First-principles data

Ta4SbC2As [P-6m2] by MACE-MPA-0 (machine-learned potential) => shear modulus (Hill average) 90.98 GPa, Young's modulus (Hill average) 239.3 GPa, elastic constant C11 343.4 GPa, elastic constant C12 143.7 GPa, elastic constant C13 166.5 GPa, elastic constant C33 303.6 GPa
HfMnF6 [R-3] by DFT-PBEsol => shear modulus (Hill average) 20.64 GPa, Young's modulus (Hill average) 45.47 GPa, elastic constant C11 43.69 GPa, elastic constant C12 -7.88 GPa, elastic constant C13 15.53 GPa, elastic constant C33 48.63 GPa
ordered In0.2Ga0.8As [I-4m2] by DFT-PBEsol => shear modulus (Hill average) 38.47 GPa, Young's modulus (Hill average) 96.58 GPa, elastic constant C11 124.0 GPa, elastic constant C12 24.46 GPa, elastic constant C13 48.16 GPa, elastic constant C33 102.5 GPa
CaAlAg4 [F-43m] by MACE-MPA-0 (machine-learned potential) => shear modulus (Hill average) 16.69 GPa, Young's modulus (Hill average) 45.78 GPa, elastic constant C11 75.94 GPa, elastic constant C12 51.05 GPa, elastic constant C44 20.32 GPa, Poisson's ratio (Hill average) 0.371
NbOIBr [P1] by SevenNet-l3i5+D3(BJ) (machine-learned potential) => shear modulus (Hill average) 14.41 GPa, Young's modulus (Hill average) 37.31 GPa, highest zone-centre vibration of the computed cell 444.2 cm⁻¹, energy of mixing from NbOBr2 and NbOI2 in the C2 structure 7.090 meV/atom, Poisson's ratio (Hill average) 0.294
AlRuTa [Cmcm] by MACE-MPA-0 (machine-learned potential) => shear modulus (Hill average) 90.79 GPa, Young's modulus (Hill average) 238.2 GPa, Poisson's ratio (Hill average) 0.312, longitudinal speed of sound in a polycrystal 5.533 km/s, transverse speed of sound in a polycrystal 2.894 km/s, elastic Debye temperature 384.3 K
ordered Hf0.75Ti0.25Ir [Imm2] by PET-OMat-S (machine-learned potential) => shear modulus (Hill average) 45.54 GPa, Young's modulus (Hill average) 126.6 GPa, highest zone-centre vibration of the computed cell 226.8 cm⁻¹, energy of mixing from TiIr and HfIr in the Cmmm structure 19.68 meV/atom, Poisson's ratio (Hill average) 0.390, longitudinal speed of sound in a polycrystal 3.911 km/s
CdCu2SiSe2Te2 [C2] by MACE-MPA-0 (machine-learned potential) => shear modulus (Hill average) 19.31 GPa, Young's modulus (Hill average) 51.24 GPa, highest zone-centre vibration of the computed cell 343.5 cm⁻¹, Poisson's ratio (Hill average) 0.327, longitudinal speed of sound in a polycrystal 3.718 km/s, transverse speed of sound in a polycrystal 1.887 km/s
MoTa3As4 [C2] by PET-OMAD-S (machine-learned potential) => shear modulus (Hill average) 88.86 GPa, Young's modulus (Hill average) 229.1 GPa, Poisson's ratio (Hill average) 0.289, longitudinal speed of sound in a polycrystal 5.076 km/s, transverse speed of sound in a polycrystal 2.765 km/s, elastic Debye temperature 358.8 K
ordered Sr0.5Ca1.5Ga [P4mm] by PET-MAD-S 1.6 (machine-learned potential) => shear modulus (Hill average) 17.37 GPa, Young's modulus (Hill average) 42.09 GPa, elastic constant C11 52.22 GPa, elastic constant C12 9.75 GPa, elastic constant C13 17.68 GPa, elastic constant C33 28.92 GPa
Ta3Ti2CN4 [P-6m2] by PET-OMat-S (machine-learned potential) => shear modulus (Hill average) 148.9 GPa, Young's modulus (Hill average) 380.1 GPa, elastic constant C11 532.3 GPa, elastic constant C12 153.8 GPa, elastic constant C13 122.0 GPa, elastic constant C33 702.4 GPa
GaFe2Ge [Fm-3m] by PET-OMat-S (machine-learned potential) => shear modulus (Hill average) 70.06 GPa, Young's modulus (Hill average) 185.4 GPa, elastic constant C11 270.2 GPa, elastic constant C12 126.9 GPa, elastic constant C44 69.04 GPa, Poisson's ratio (Hill average) 0.323